DFT results

## SnGaCo [Ima2]
r²SCAN results
mean distance from Ga to its 15 nearest neighbours: 3.014 Å